First-principles data

rev-vdW-DF2 on r2SCAN+rVV10 geometries run on hydrogenated amorphous silicon carbide (SiC:H) with 42% H (modelled as Si40C44H60), one He atom, at one cell's lowest site, centred 2.89 Å from the nearest atom of the undisturbed glass, closest contact He to H 2.89 Å (remark: not checked against measurements; the glass is a bond-switching model) finished: solution energy (from the free gas, negative if bound) = -0.07 eV
r2SCAN meta-GGA run on Cl substituting for Si at the coincidence interface of C54 TiSi2(001) with Ru(0001), one solute atom per 0.79 nm², matched at 1:3 surface cells, rotated by 29.9°, Ru strained by 2% and 1.4%, with a the shortest axis and c the longest (remark: not checked against measurements; an idealized interface, with no sites tried inside the Ru) finished: segregation energy from a substitutional site in bulk TiSi2 (negative if bound) (most stable site) = -0.29 eV
ωB97M-V/SMD//B3LYP-D4 run on the aqueous cleavage of the Si-O bond of Si(OSi(OH)3)(OH)2-OSi(OH)3 (a cluster model of SiO2) by F⁻, 3 further explicit waters, etchant at 1 mol/L, associative path (remark: this method missed its lab check) finished: Gibbs energy barrier at 25 °C (largest rise from the reactants or any minimum reached first) = 52.7 kJ/mol, log10 of the Eyring rate per bond in s⁻¹ (25 °C, 1 mol/L of etchant) = 3.6, log10 of the second-order Eyring rate constant per bond in L mol⁻¹ s⁻¹ (25 °C, dilute limit) = 5.4
DFT (PBEsol) run on t-phase Hf₀.₅Zr₀.₅O₂ (P42/nmc) with 18.8% Yb (cation-site basis) and 4.69% compensating O vacancies (O-site basis), stress-free, one quasi-random Hf13Zr13Yb6O61 cell (remark: not checked against measurements; the tetragonal cell is distorted, and is tetragonal only on average; nearer to cubic than to tetragonal) finished: mean optical permittivity = 5.14
PBE0-D3(BJ)//ωB97X-D3(BJ) run on gas-phase dissociative electron attachment e⁻ + Mo(allyl)2 → Mo(allyl)⁻ + allyl (remark: not checked against measurements; a ground state's spin is unsure) finished: thermochemical threshold energy at 0 K = 2.47 eV
r2SCAN on r2SCAN+rVV10 geometries run on a-InGaZnO₄ (6.9 OH/nm²), O atom (in C2H6GaO; bonded to H and Ga, and to Ga of the surface) of the adsorbed product of the step O-GaEt2* + H2O → O-GaEt(OH)* + C2H6 (earlier: GaEt3 binds at O-H and loses Et as C2H6), coverage 0.86 per nm² (remark: one small patch, and a learned potential made the glass; the surface is metastable, as it has a lower form; the product may have lower forms) finished: Bader charge of O (ground state) = -1.26 e, Bader charge of O (with the core hole, counting its charge) = -0.82 e, adsorbate's gain of Bader electrons with the core hole (which overstates the charge transfer) = 0.25
r2SCAN+rVV10//rev-vdW-DF2 run on Al–Cl bond cleavage (Al(CH₃CH(CH₂)CH₃)3Cl* → Al(CH₃CH(CH₂)CH₃)3* + Cl*) on the Al termination of γ-TiAl(110) (remark: the same calculation in rev-vdW-DF2 missed its lab check; the slab's lower magnetic state isn't used) finished: activation barrier from the adsorbed reactant = 0.80 eV
HSE06 on r2SCAN+rVV10 geometries run on vacuum-separated ZrO₂ (110) slab containing 6 cation planes and constructed from the tetragonal structure (space group P42/nmc), indexed on a 3.6 × 3.6 × 5.2 Å cell, 1×2 cell, bare, held to its symmetry (remark: not checked against measurements; keeps its phase only while its symmetry is held; the k-mesh can miss a band edge) finished: electron affinity (from the bulk band edge, mean of both faces) = 3.44 eV
RPBE//r2SCAN+rVV10 run on (1̄11) surface of β-ZrF₄, reaction Zr* + 4 F* + Hacac(g) → Zr vacancy + ZrF3(acac)(g) + HF(g) at a top Zr atom (originally bonded to 6 F), 1.80 nm² cell (remark: r2SCAN+rVV10 missed its lab check on which materials etch) finished: overall reaction energy per atom removed = 0.63 eV
ωB97M-V//r2SCAN+rVV10 run on otherwise H-terminated GaN(0001), reaction GaCH3(g) + NH2* → NH(GaH(CH3))* (insertion in a surface bond) at a surface Ga atom, H on three top atoms in four, a neighbouring Ga bears H, 1.05 nm² cell (remark: not checked against measurements; the surface rearranged as it relaxed) finished: adsorption energy before reaction (negative if bound) = -2.85 eV, reaction energy (from the separated reactants to the product) = -1.90 eV
r2SCAN+rVV10 run on ClF₃/a-SiO₂ with 4.1 surface Si-CH₃ groups per nm², coverage 0.69 per nm², intact (remark: one small patch, and a learned potential made the glass; at best metastable, as a reacted form is lower in r2SCAN+rVV10) finished: shortest nonbonded distance from adsorbate Cl to surface O = 2.65 Å, largest change in Cl-F bond length on adsorption = 0.025 Å
ωB97M-V/SMD//B3LYP-D4 with no outer waters run on the aqueous equilibrium [Pd(H2O)4]²⁺ + C3H4N2 ⇌ [Pd(C3H4N2)(H2O)3]²⁺ + H2O, ligand, in any protonation state: pyrazole (remark: this method missed its lab check; the method's mean absolute error on like measurements is 8.1 log units) finished: log10 of the binding constant at 25 °C = 10.2, standard Gibbs energy of reaction at 25 °C = -58.3 kJ/mol